Compound  Space group  System  Theory  Remark  Result
CCHCHCHCH(C)O + O → CCHCCHCH(C)O + OH reaction with all species adsorbed on Ru(10-15)  -  -  rev-vdW-DF2  this method missed its lab check; a much lower path may exist  ETS − EIS, with the reactants adsorbed separately as the initial state 2.02 eV
the reaction Rh(C2H4)F5* → RhF5* + C2H4* on Al/Rh-terminated RhAl(110)  -  -  RPBE//rev-vdW-DF2  this method puts whole depositions too far uphill  reaction energy E_rxn, non-interacting separate adsorbates -1.07 eV
am-Al2O3 with 7.2 F per nm² of surface  -  reaction Al* + 3 F* + 2 Al(CH3)3(g) → Al vacancy + 3 AlF(CH3)2(g) at a top Al atom (originally bonded to 2 O and 2 F), periodic surface cell, 1.11 nm² in area  HSE06-D3(BJ)//r²SCAN+rVV10  r2SCAN+rVV10 missed its lab check on which materials etch; one patch of a glass that a learned potential made; the surface is metastable, as it has a lower form  overall reaction energy, normalised to the number of atoms removed 2.67 eV
clean TiN(100)  -  reaction MoCl5 → MoCl4* + Cl* at a full inhibitor layer of butanal (bound by butanal → C4H7O* + ½ H2; 5.6 per nm²), 1.78 nm² of surface per supercell  optB88-vdW//r²SCAN+rVV10  not checked against measurements; from a constrained structure, not a true saddle; the inhibitors move aside, over an unknown barrier; the top may be a constrained point on the way into the layer  saddle-point energy relative to the isolated reactants -0.78 eV; ΔETS, inhibited minus uninhibited surface, each at its best site 4.29 eV
clean W(110) surface  -  reaction HfCp(NMe2)3 → C11H22HfN3* + H* (by C-H scission; HfCp(NMe2)3 = (cyclopentadienyl)tris(dimethylamido)hafnium) at a full inhibitor layer of aniline (bound by aniline → C6H6N* + ½ H2; 2.0 per nm²), in-plane cell area 1.48 nm², pressure of the gas 10 Pa  transition-state theory on optB88-vdW//r²SCAN+rVV10  not checked against measurements; assumes that the H is carried off; its electronic state is in doubt; with estimated vibrations  log₁₀ of the net reaction rate per surface site (s⁻¹) at 150 °C, side reactions ignored -0.6; log₁₀ of the net reaction rate per surface site (s⁻¹) at 250 °C, side reactions ignored -1.8; log₁₀ of the net reaction rate per surface site (s⁻¹) at 350 °C, side reactions ignored -2.7
Σ37 (610)[001] symmetric tilt grain boundary in CsCl-type RuAl  -  -  DFT-r2SCAN  not checked against measurements  grain boundary formation energy 1.422 J/m2; interface excess volume per area 0.18 Å
low-density amorphous InGaZnO4 (5.53 g/cm³)  -  H atom (of a hydroxyl; nearest O at 0.967 and 2.46 Å; its O has Ga at 1.98 Å (which has 5 O), Zn at 2.04 Å (5 O), Ga at 2.26 Å (5 O)) at interstitial H (charge +1; as a hydroxyl; nearest metals Zn at 2.4 Å, Ga at 2.6 Å, Ga at 2.6 Å, In at 3.1 Å and Zn at 3.2 Å)  DFT-r2SCAN  such values missed their lab check, which had only other elements; a learned potential made the glass  ²H NMR quadrupolar coupling parameter C_Q 0.298 MHz; asymmetry parameter η of the electric field gradient tensor 0.03
bare C54-TiSi2(001)  -  MoCl5 adsorbed on a full inhibitor layer of (dimethylamino)trimethylsilane (bound by SiMe3(NMe2) → SiC3H9* + C2H6N*; 1.3 per nm²), 1.57 nm² cell, gas at 10 Pa  transition-state theory on r²SCAN+rVV10  not checked against measurements; the slab has a lower form; with estimated vibrations  log10(θ) at adsorption-desorption equilibrium for the intact molecule, 400 °C, reactions ignored 0.0
aqueous oxidation of the Si-Si bond of Si(SiH3)F2-SiH3 (a cluster model of silicon) by peracetic acid with HF  -  3 extra explicit H2O, preassociated etchant at 1 mol/L, multistep oxidation  ωB97M-V/C-PCM//B3LYP-D4  this method missed its lab check  activation free energy at 25 °C (largest rise from the reactants or any earlier minimum) 68.4 kJ mol⁻¹; per-bond log10 TST rate (rate in s⁻¹) for 1 M preassociated etchant at T = 25 °C 0.8
β-gallia  C2/m, monoclinic  Ca_Ga, ground-state structure at each charge state q  DFT-HSE06  not checked against measurements  relaxation volume in charge state -1 with the Fermi level at the valence band maximum 12.8 Å³; V_rel (q = -1, EF = CBM) 5.4 Å³; biaxial strain coefficient of the formation energy ((001) plane, tensile strain positive) in charge state -1, Fermi energy at the valence-band maximum -226 meV/%; strain sensitivity of the charged-state formation energy at the VBM, q = -1, uniaxial tensile stress along [100], signed per unit tensile strain -50 meV/%
the aqueous cleavage of the Ge-O bond of GeCl(OH)2-OGeH3 (a cluster model of GeO2) by H2O2 (keeping its O-O bond)  -  3 further explicit waters, etchant at 1 mol/L, associative path  ωB97M-V/SMD//B3LYP-D4  this method missed its lab check  relative electronic energy of the pre-reactive complex (separated reactants set to zero) -47.2 kJ mol⁻¹; electronic energy of the first transition structure (Ge–O formation accompanied by H transfer) measured from the reactants at infinite separation -19.6 kJ mol⁻¹; electronic energy of adduct IM1 with respect to the separated reactants -28.4 kJ mol⁻¹; electronic energy ΔE of the second TS (transfer of H) measured from the separated reactants -18.6 kJ mol⁻¹; electronic energy of the adduct intermediate IM2 with respect to the separated reactants -33.8 kJ mol⁻¹; electronic energy of the third transition state (Ge–O bond breaking) with respect to the separated reactants -8.4 kJ mol⁻¹
N_O in amorphous In-Zn oxide (In:Zn = 2:1)  -  at an O site with original bond lengths of 2.11, 2.14 and 2.16 Å (In–O) and 2.39 Å (Zn–O)  HISS  a learned potential made the glass; not checked against measurements, and a related check on crystals missed; a single hole may be bound too weakly; one site in one model  U_eff 0.63 eV